First-principles data

At the PBEsol on HSE06 geometries level, the complex formed by substitutional aluminum and cobalt in an interstitial position in diamond cubic Si (space group #227) (charge 0, spin 1, about C3v symmetry, nucleus: Co with 1 Al at 2.42 Å and 9 Si at 2.47 to 2.77 Å, part of the defect and with the most spin) (remark: transition-metal guests' couplings missed their lab check; the orbital term is left out, and may be large) shows a one-third of the trace of the ⁵⁹Co hyperfine tensor of -92.9 MHz and a ⁵⁹Co dipolar hyperfine term A_dip (A∥ = A_iso + 2A_dip) of 12.4 MHz.
At the PBEsol on HSE06 geometries level, Co on Si's site in 4H-SiC (space group P63mc) (4H polytype, charge 0, spin 1/2, on the hexagonal site of Si, about Cs symmetry, nucleus: Co with 4 C at 1.92 to 1.96 Å, part of the defect and with the most spin) (remark: transition-metal guests' couplings missed their lab check; may be spin-contaminated; the orbital term is left out, and may be large) shows a one-third of the trace of the ⁵⁹Co hyperfine tensor of -54.4 MHz and a ⁵⁹Co dipolar hyperfine term A_dip (A∥ = A_iso + 2A_dip) of 120 MHz.
At the HSE06 level, cobalt incorporated on the indium sublattice in bixbyite In2O3 (charge 0, spin 2, on the In site with 6 O at a mean 2.18 Å, about S6 symmetry, nucleus: Co with 6 O at 2.06 to 2.08 Å, part of the defect and with the most spin) (remark: transition-metal guests' couplings missed their lab check; the orbital term is left out, and may be large) shows a one-third of the trace of the ⁵⁹Co hyperfine tensor of -174 MHz and a ⁵⁹Co dipolar hyperfine term A_dip (A∥ = A_iso + 2A_dip) of -45.5 MHz.
According to r²SCAN on HSE06 geometries, cobalt incorporated on the gallium sublattice in β-Ga2O3 (charge +1, spin 1/2, on the Ga site with 6 O at a mean 2.00 Å, about Cs symmetry, nucleus: Co with 6 O at 1.84 to 1.95 Å, part of the defect and with the most spin) (remark: transition-metal guests' couplings missed their lab check; the orbital term is left out, and may be large; in a test radical the isotropic part was over 25% off the all-electron value) has a one-third of the trace of the ⁵⁹Co hyperfine tensor of -97.6 MHz and a ⁵⁹Co dipolar hyperfine term A_dip (A∥ = A_iso + 2A_dip) of -99.8 MHz.